Calculated properties

We ran ωB97M-V//r²SCAN+rVV10 on HfCp(NMe2)3 adsorbed on α-cristobalite SiO2(101) with 4.9 F per nm² (coverage 0.61 per nm², intact) (remark: not checked against measurements) and found that its E_ads (negative for stable adsorption) is -0.69 eV. When an In atom (with a share of the trapped electrons; neighbours O at 2.25, 2.27, 2.31, 2.36 and 2.41 Å; nearest metal Zn at 3.03 Å; 1.91 Å from the defect) at an O vacancy (charge 0; the missing O was bonded to 3 In; nearest metals In at 1.9 Å, In at 2.0 Å, In at 2.6 Å, Ga at 2.7 Å and Ga at 3.2 Å) in amorphous InGaZnO_x (In/Ga/Zn molar ratio 2/1/3) is calculated with r²SCAN (remark: such values missed their lab check, which had only other elements; a learned potential made the glass), the indium-115 quadrupolar coupling C_Q is 150 MHz and the electric-field-gradient (EFG) asymmetry η is 0.48. When the reaction (CH3)2NNH2* → N(CH3)2* + NH2* on Mo(110) precovered with 1.8 CH2CHCHCH2 per nm² (1.12 nm² cell) is calculated with RPBE//rev-vdW-DF2 (remark: the layer has a lower arrangement that the search missed; any barrier to entering the layer is left out), the transition-state energy relative to the gas-phase reactant is 0.05 eV. We ran r²SCAN on La-doped polar orthorhombic HfO2 (Pca2₁) with La on 6.25% of cation sites and charge-compensating vacancies on 1.56% of O sites ((111) film at +1% biaxial strain, one quasi-random Hf30La2O63 cell, uniform polarization reversal with the polar and spacer layers swapping roles) (remark: not checked against measurements) and found that its activation barrier for ferroelectric switching is 55.6 meV per formula unit, its ΔE(reversed − initial), same dopant site occupancy is 21.7 meV per formula unit and its c-axis spontaneous polarization, half the polarization change on switching is 41.2 μC/cm2. When scission of surface-bound Rh(CH2CHCH2)(CO)2 into surface-bound Rh(CO)2 and CH2CHCH2 on Rh(111) predosed with O to 7.9 atoms/nm² (1.01 nm² cell) is calculated with RPBE//rev-vdW-DF2 (remark: the layer rearranges into a higher form than its reference, and a lower one may exist; the search may have missed a lower arrangement of the layer; DFT didn't follow the whole path), the energy barrier for the surface reaction from the adsorbed initial state is 2.27 eV, the transition-state energy relative to the gas-phase reactant is 2.21 eV and the ΔETS relative to the clean surface (gas-phase reference for both) is 2.91 eV. When the aqueous cleavage of the Ge-O bond of Ge(OH)3-OSiH3 (a cluster model of SiGe's oxide) by oxalic acid (3 further explicit waters, etchant at 1 mol/L, associative path) is calculated with ωB97M-V/C-PCM//B3LYP-D4 (remark: this method missed its lab check), the free energy of activation ΔG_act (25 °C, max. rise from reactants or any prior minimum) is 61.0 kJ/mol and the log10 of the pseudo-first-order Eyring rate constant per bond in s⁻¹ at 25 °C and 1 mol/L etchant is 2.1. When a surface W atom (bonded to H and 10 W, and to C of the adsorbate; level with the adsorbate-free surface's top heavy atom) beside intact adsorbed butanal on clean W(110) surface (coverage 0.88 per nm²) is calculated with r²SCAN ΔSCF on r²SCAN+rVV10 geometries (remark: its lab check passed, but had no case like this), the W 4f7/2 binding energy (referenced to the Fermi level, calibrated to one measured line) is 31.22 eV, the W 4f7/2 chemical shift referenced to the substrate's own W 4f7/2 line is -0.17 eV, the W 4f7/2 BE shift from the substrate line (initial-state part only) is -0.02 eV and the final-state contribution to the W 4f7/2 core-level shift relative to the substrate peak is -0.15 eV. When a Zn atom (neighbours O at 1.92, 1.98 and 2.08 Å; H at 1.75 Å; nearest metal Zn at 2.95 Å; 1.75 Å from the defect) at an O vacancy with one H 3.0 Å away (charge -1; as H on metal; the missing O was bonded to 2 Ga and 2 Zn; the metals nearest to the vacant site are Ga at 1.1 Å, Ga at 1.7 Å, Zn at 2.5 Å, Ga at 3.2 Å and Zn at 3.4 Å) in amorphous ternary oxide containing gallium and zinc in a mole ratio of 2 to 1 is calculated with LAK ΔSCF on r²SCAN geometries (remark: not checked against measurements; a learned potential made the glass; metals trap two of the electrons; includes a lasting rearrangement of the glass; without the cell's charged background, about 0.2 eV higher per unit of positive charge), the ΔEB(Zn 2p) with respect to the pristine-film Zn average is 0.01 eV.